crystal & symmetry & system & theory & remark & result \\
\hline
reaction HfI4(g) + 4 SiH2Cl2(g) → HfSi2(s) + 2 SiI2(g) + 8 HCl(g) & - & - & r2SCAN+rVV10//rev-vdW-DF2 & this method missed its lab check, putting depositions too far uphill & ΔE_elec of reaction 10.20 eV; free energy of reaction, ΔGr, at 200 °C and a partial pressure of 1 bar for each gas 6.89 eV; free energy of reaction, ΔGr, at 300 °C and a partial pressure of 1 bar for each gas 6.25 eV; free energy of reaction, ΔGr, at 400 °C and a partial pressure of 1 bar for each gas 5.60 eV \\
reaction Rh(acac)(cod)* → Rh(CH3C(O)CHC(CH2)O)(cod)* + H* on Rh(111) precovered with 11.4 Al per nm² & - & 1.57 nm² cell, acac: acetylacetonate, cod: 1,5-cyclooctadiene & rev-vdW-DF2 & this method missed its lab check on clean surfaces' barriers; a bond is so stretched that an adsorbate may be little more than its pieces; the layer has a lower arrangement that the search missed; the surface itself rearranges; the search may have missed a lower arrangement of the layer & reaction barrier measured from the adsorbed reactant 1.53 eV \\
a-GeSe & - & reaction Ge-Se + HF → Ge-F + H-Se of one molecule with one Ge-Se bond, lowest found in a search over such bonds & PBE0-D3(BJ) on r2SCAN+rVV10 geometries & the same calculation in r2SCAN+rVV10 missed its lab check on reaction energies; a learned potential made the glass & net reaction energy E_rxn (reference: molecule in vacuum and empty glass matrix, negative values favorable) -0.08 eV \\
gallium zinc oxide (amorphous, 2 Ga per 1 Zn) & - & Ga atom (neighbours O at 1.87, 1.91 and 1.94 Å; nearest metal Zn at 2.85 Å; 3.33 Å from the defect) with the most spin in its sphere at an O vacancy holding one H (charge 0; as H on metal; the missing O was bonded to 2 Ga and 2 Zn; nearest metals Zn at 1.9 Å, Ga at 2.0 Å, Zn at 2.4 Å, Ga at 2.4 Å and Zn at 3.4 Å) & HSE06 on r2SCAN geometries & a learned potential made the glass; it may ionize in a larger cell; this form is never the stable one in HSE06 & l = 0 component of the spin population in the atom's PAW augmentation sphere 0.151 electrons; p component of the local spin magnetization in the PAW sphere 0.080 electrons; d-orbital spin population in the atom's PAW sphere 0.013 electrons \\
CH3CH(CH3)OH* decomposition to CH3CH(CH3)O* and H* on the (111) face of iridium carrying 3.1 acetylacetonate groups per square nanometer & - & 1.61 nm² cell, acac: acetylacetonate & RPBE//rev-vdW-DF2 & the layer has a lower arrangement that the search missed; the search may have missed a lower arrangement of the layer; the reactant is unbound in this method, so this means little & reaction barrier measured from the adsorbed reactant 1.16 eV \\
Ti2N & P4_2/mnm & interstitial vanadium diffusion & optB86b-vdW on r2SCAN geometries & not checked against measurements & diffusion barrier along [001] 0.31 eV; activation energy for migration in three dimensions 1.22 eV; solution energy at the highest saddle point, relative to bulk V 4.69 eV \\
NiSi & Pnma & O_i migration, at the highest saddle for diffusion in three dimensions, O next to 1 Si and 2 Ni & r2SCAN & - & QTAIM atomic charge q(O) -1.45 e; Bader atomic volume of oxygen 9.6 Å³ \\
α-quartz SiO2(10-10) with 7.6 vicinal silanols per nm² & - & band of the O-H stretch of hydrogen-bonded OH bonded to Si (3 modes per cell) at the reacting site before the step O-H* + HfCl4 → O-HfCl3* + HCl, 1.3 nm² cell & PBEsol & not checked against measurements; rough, from few k-points & in-plane infrared intensity Ix + Iy per cell 6600 km/mol \\
the aqueous equilibrium [Zn(C2H4NO2)2(H2O)2] + C2H4NO2⁻ ⇌ [Zn(C2H4NO2)3]⁻ + 2 H2O & - & ligand, in any protonation state: glycinate & LC-ωPBE-D3(BJ)/SMD//B3LYP-D4 with no outer waters & the same calculation in ωB97M-V/SMD missed its lab check; the method's mean absolute error on like measurements is 10.4 log units & log stability constant (log₁₀ K) at 25 °C 9.7 \\
initially bare Au(100), after adsorbing 0.7 S per nm² & - & removal of one surface atom as Au(g), 1.34 nm² cell & r2SCAN+rVV10 & not checked against measurements; an upper bound & energy of removal at the most favourable site found, using surface ligands where any are needed 4.09 eV \\
Ni at the Ir(111)/β-Si3N4(0001) coincidence interface & - & one solute atom per 1.60 nm², matched at 25:3 surface cells, rotated by 30°, Si3N4 strained by 3.2% and 3.2% & PBEsol & the same calculation in r2SCAN missed its lab check; an idealized interface, with no sites tried inside the Si3N4; the fracture surfaces are metastable & Rice-Wang embrittlement energy per solute atom, signed negative for embrittlers and positive for cohesion enhancers, solute ending up on the Ir fracture surface 0.33 eV \\
Ba-W co-doped m-Hf0.5Zr0.5O2 (P21/c), 3.12 cat% Ba and 3.12 cat% W & - & stress-free, one quasi-random Hf15Zr15BaWO64 cell & PBEsol & not checked against measurements & computed bandgap (counting any defect levels) 2.09 eV \\
amorphous In-Ga oxide (In:Ga = 1:5) & - & O atom (bonded to 3 Ga; 2.72 Å from the defect) at an O vacancy (charge 0; the missing O was bonded to 4 Ga; nearest metals Ga at 1.9 Å, Ga at 1.9 Å, Ga at 2.4 Å, Ga at 2.8 Å and Ga at 3.1 Å) & r2SCAN & such values missed their lab check; a learned potential made the glass; includes a lasting rearrangement of the glass & electric quadrupole coupling constant C_Q of the O-17 nucleus 6.92 MHz; EFG asymmetry parameter η 0.26 \\
single Cu atom adsorbed on Ag(110) & - & - & transition-state theory on RPBE with r2SCAN+rVV10's prefactor & the same calculation in r2SCAN+rVV10 missed its lab check on barriers; the prefactor is assumed, and may be tenfold off & Γex per path for adatom exchange with a surface atom at 25 °C 2.6e+08 s⁻¹; Γex per path for adatom exchange with a surface atom at 100 °C 1.6e+09 s⁻¹; Γex per path for adatom exchange with a surface atom at 250 °C 1.3e+10 s⁻¹; Γex per path for adatom exchange with a surface atom at 400 °C 4e+10 s⁻¹ \\
a 5-atom Nb cluster on bare α-Al2O3(0001) & - & unreacted with the surface & r2SCAN+rVV10 & this method missed its lab check; the flat form isn't level & heaped or upright form energy, taken relative to the flat-lying form 0.20 eV \\
ScF3(100) at its fivefold site & - & reaction Sc* + 3 F* + 3 iPrOH(g) → Sc vacancy + Sc(OiPr)3(g) + 3 HF(g) at a top Sc atom (originally bonded to 5 F), 1.62 nm² cell & rev-vdW-DF2//r2SCAN+rVV10 & r2SCAN+rVV10 missed its lab check on which materials etch; includes a rearrangement of the surface; the vacancy's form may be peculiar to r2SCAN+rVV10 & overall reaction energy per removed atom 6.57 eV \\